Simulation summary

| compound | symmetry | case | theory | remark | formation energy E_f [eV] |
|---|---|---|---|---|---|
| Bi2Ag9Y | C2/m, No. 12 | neutral yttrium on the silver site (Y(Ag)) (site 1 of 3), relative to the pure elements, supercell of 36 atoms | GGA-PBEsol | - | -0.88 |
| cadmium gallate | P-42m, No. 111 | neutral interstitial hydrogen (H(i)), relative to the pure elements, supercell of 28 atoms | rSCAN | doubtful: it includes the strain energy of another functional's geometry | 0.27 |
| GaCr3Zn2Se8 | R-3m, No. 166 | neutral gallium on the chromium site (Ga(Cr)), relative to the pure elements, supercell of 28 atoms | GGA-PBEsol | not the ground state | 0.06 |
| Cs2Li2HfSe4 | C222 | neutral Hf interstitial, 36-atom cell, from the pure elements | SevenNet-0 (machine-learned potential) | - | -0.39 |